Computed values

* bare Mo(110), reaction MoO2Cl2 → MoOCl2* + O* at a full inhibitor layer of methanethiol (bound by MeSH → CH3S* + ½ H2; 7.8 per nm²), less one molecule per cell,, 1.54 nm² cell: optB88-vdW//r²SCAN+rVV10 (remark: not checked against measurements; a higher saddle may lie on the way; the inhibitors move aside, over an unknown barrier) transition-state energy relative to the separated reactants -2.18 eV, change in transition-state energy due to the inhibitor (inhibited − uninhibited, most favorable site on each) 2.45 eV
* C (Fd-3m), Ni on C's site, charge +1, 1 unpaired electron, no free-carrier scattering, 1e20 defects/cm³: r²SCAN + T-matrix and Boltzmann transport (remark: this method missed its lab check on dopants that give free carriers; leaves out scattering by the defect's spin or reorientation; rough, as its spin state depends on the k-points; rough, as a distortion around the defect is nearly unstable) relative decrease in lattice thermal conductivity κL at room temperature 87 %, Δ(1/κ) at room temperature 2.9 m K/kW
* inward hydrogen diffusion at Al3Ta(110) (Al-terminated), most weakly bound H adatom at a coverage of 10.0 atoms/nm² (7 per cell), the rest remaining adsorbed, from its most stable surface site to its most stable subsurface site within 2.15 Å of the surface: r²SCAN+rVV10 on rescaled rev-vdW-DF2 geometries (remark: not checked against measurements) overall energy barrier without zero-point correction 1.03 eV
* amorphous gallium zinc oxide with an atomic Ga:Zn ratio of 2:1, Ga atom (bonded to 4 O; 3.40 Å from the defect) (the higher in coupling of 2 such) at an O vacancy holding two H (charge 0; as two H on metals; the missing O was bonded to 3 Ga; nearest metals Ga at 1.9 Å, Ga at 2.0 Å, Ga at 2.4 Å, Ga at 3.3 Å and Ga at 3.4 Å): r²SCAN (remark: such values missed their lab check; a learned potential made the glass) C_Q(⁷¹Ga) 11.0 MHz, η (EFG) 0.35
* α-cristobalite SiO2(101) terminated by 4.9 non-geminal single silanol groups per nm², reaction O-GaMe2* + O3 → O-GaMe(CH2-OOOH)* (oxidant's insertion; following O-H* + GaMe3 → O-GaMe2* + CH4; the grafted Ga is bonded to one O and one OH of the surface), 1.63 nm² surface cell: transition-state theory on rev-vdW-DF2//r²SCAN+rVV10 (remark: not checked against measurements; an electron probably moves on adsorption; one determinant describes ozone poorly; the surface has already gained unpaired spins) log10 k (s⁻¹) for barrier crossing from the adsorbed state, 100 °C 3.1, log10 k (s⁻¹) for barrier crossing from the adsorbed state, 200 °C 4.9, log10 k (s⁻¹) for barrier crossing from the adsorbed state, 300 °C 6.1, log10 k (s⁻¹) for barrier crossing from the adsorbed state, 400 °C 7.0
* the reaction SiH3OH* → SiH2OH* + H* on Si-terminated tetragonal WSi2(112): r²SCAN+rVV10//rev-vdW-DF2 (remark: not checked against measurements) reaction energy relative to isolated adsorbed species, without coadsorbate interactions -1.20 eV
* aqueous equilibrium [NbO(OH)4(H2O)]⁻ + H3PO4 ⇌ [NbO(HPO4)(OH)2(H2O)]⁻ + 2 H2O, ligand, in any protonation state: phosphate: PBE0-D3(BJ)/SMD//B3LYP-D4 with no outer waters (remark: not checked against measurements, and ωB97M-V/SMD's mean absolute error on binding constants is 8.1 log units) base-10 logarithm of the equilibrium constant at 25 °C 14.7
* clean Ge(001)-(2×1) apart from the reaction site, reaction PH2* → PH* + H* (decomposition of an adsorbed fragment; the group's H moves to a surface Ge atom that is bonded to its site, and its P atom bonds to a surface Ge atom that is bonded to its site) at neighbouring atoms of two dimers in one row (Ge-PH2 and Ge-H), 2.56 nm² surface cell: RPBE//r²SCAN+rVV10 (remark: not checked against measurements) ΔrE 0.10 eV
* the 180° domain wall on (10-10) in wurtzite Ga0.750Sc0.250N, the zigzag inversion boundary IDB*, one random arrangement of 216 sites: HSE06 on r²SCAN+rVV10 geometries (remark: not checked against measurements) areal energy density of the domain wall 205 mJ/m²
* amorphous indium zinc oxide with an atomic In:Zn ratio of 1:5, O atom (bonded to 4 Zn; 2.64 Å from the defect) at an O vacancy (charge 0; the missing O was bonded to 1 In and 3 Zn; nearest metals Zn at 1.7 Å, Zn at 1.8 Å, Zn at 2.1 Å, In at 2.2 Å and Zn at 2.9 Å): r²SCAN (remark: not checked against measurements; a learned potential made the glass; it may ionize in a larger cell; with the core hole its sign may differ) initial-state chemical shift of the O 1s binding energy from its mean in the defect-free film 0.55 eV, initial-state O 1s core-level binding energy shift relative to the same atom in the defect-free structure 0.37 eV
* free-standing (110) slab of polar orthorhombic (Pca21) ZrO2 with 7 cation layers, polar along c, both faces bare: PBEsol on r²SCAN+rVV10 geometries (remark: not checked against measurements) E_surf (mean of both faces) 1.6 J/m^2, energy difference E − Em (m: bulk monoclinic P21/c phase) 587.9 meV per cation, polymorph energy of the bulk from which the slab was cut, measured from the monoclinic (P21/c) bulk 52.3 meV per cation, vacuum-level difference ΔE_vac between the two sides (absolute value) 0.15 eV
* gas-phase reaction CH3N(CH3)CH2CHNCH3 → CH3NCHCH2 + N(CH3)2: a collision-limit estimate on ωB97M-V//PBE0-D3(BJ) with Lindemann falloff (remark: not checked against measurements) log10(k_max / s⁻¹) at 300 °C in 100 Pa N2, with k_max an upper bound on the rate constant -5.3
* additional O atom in a-Ta4N, averaged over structural models, excluding tunneling: r²SCAN + harmonic transition-state theory (remark: not checked against measurements; a most stable site has a host atom moved to another place, and a lower one may have been missed; for H in metallic glasses such barriers are mostly above the measured ones; a learned potential made the glass; may be off by several orders of magnitude) log10 diffusivity (m²/s, 25 °C) -41.3, log10 diffusivity (m²/s, 100 °C) -34.3, log10 diffusivity (m²/s, 400 °C) -22.0
* interstitial Si in amorphous TiSi, largest interstitial voids as initial sites, relaxed, arithmetic mean over sites: PBEsol on r²SCAN geometries (remark: the same calculation in r2SCAN missed its lab check; a learned potential made the glass; single hops understate the barrier to diffusion) min Em (single hop) 0.94 eV, transition-state solution energy for the easiest hop, relative to bulk silicon 1.13 eV
* reaction Ru(MeCp)2* + O* → Ru(MeCp)* + cyclo[C(CH3)(O)CHCHCHCH]* on Ru(0001): optB88-vdW//rev-vdW-DF2 (remark: this method puts whole depositions too far uphill) reaction energy relative to isolated adsorbed species, without coadsorbate interactions -0.84 eV
* pristine Cu(111), bis(cyclopentadienyl)cobalt adsorbed on a full inhibitor layer of butanethiol (bound by BuSH → C4H9S* + ½ H2; 6.1 per nm²), 1.48 nm² supercell: r²SCAN+rVV10 minimum distance between hydrogen atoms of the molecule and hydrogen atoms of the inhibitors 2.23 angstrom, elevation of the precursor's Co above the highest non-hydrogen atom of the undisturbed layer 3.9 angstrom, q_Bader of the adsorbed molecule 0.03 e